Within HSE06, Ca4Sb2S (space group I-42d) is found to have a calculated electronic band gap of 1.74 eV. Within r2SCAN+U, V2SiO5 (space group Fddd) is found to have a calculated electronic band gap of 1.42 eV. Within HSE06, clinopyroxene CaZnGe2O6 (space group C2/c) is found to have a calculated electronic band gap of 4.45 eV. ordered SiSe0.75S0.25 (space group Pmn21) was studied in HSE06, where its calculated electronic band gap equals 0.56 eV.